compound, space group, case, method, result
Mg₃Cd₃Zn₂S₈, No. 12, at 4.5 gigapascals, PBE, longest Zn bond length in the first coordination shell 2.567 Å; dilatation ΔV/V -5.146 %
CdZn3S2Se2, Cmm2, +2.4% biaxial strain in the (100) plane, PBE, longest Zn bond length in the first coordination shell 2.514 Å; lattice strain perpendicular to the (100) planes -1.729 %
MgZn4O5, Cm, -3.6% biaxial strain in the (100) plane, PBE, longest Zn bond length in the first coordination shell 1.994 Å; lattice strain perpendicular to the (100) planes 3.837 %
MgZn2O3, Cmc21, -2% uniaxial strain along [010], PBEsol, longest Zn bond length in the first coordination shell 1.985 Å; mean lateral strain ε_lat 0.722 %
HgZn₃Se₂Te₂, No. 25, +0.5% [100] uniaxial strain, PBEsol, longest Zn bond length in the first coordination shell 2.612 Å; mean lateral strain ε_lat -0.157 %
Mg₆ZnO₇, No. 12, (100) plane strained biaxially by -1%, PBEsol, longest Zn bond length in the first coordination shell 2.133 Å; lattice strain perpendicular to the (100) planes 0.468 %
Ti₃Zn, No. 25, (001) plane strained biaxially by +1.5%, PBEsol, longest Zn bond length in the first coordination shell 2.892 Å; lattice strain perpendicular to the (001) planes -1.246 %
Mg4CdZnO6, P2/m, at 8 GPa, PBEsol, longest Zn bond length in the first coordination shell 2.191 Å; dilatation ΔV/V -4.443 %
orthorhombic zinc germanium dinitride, -, (001) plane strained biaxially by -3%, PBEsol, longest Zn bond length in the first coordination shell 2.007 Å; lattice strain perpendicular to the (001) planes 1.599 %
MgZn₅O₆, No. 8, (001) plane strained biaxially by -3.6%, PBE, longest Zn bond length in the first coordination shell 1.988 Å; lattice strain perpendicular to the (001) planes 3.243 %
Mg3ZnO4, C2/m, -1.2% biaxial strain in the (001) plane, PBEsol, longest Zn bond length in the first coordination shell 2.152 Å; lattice strain perpendicular to the (001) planes 0.816 %
ordered Cd₀.₈Zn₀.₂Te, No. 8, (001) plane strained biaxially by -0.5%, PBEsol, longest Zn bond length in the first coordination shell 2.661 Å; lattice strain perpendicular to the (001) planes 0.557 %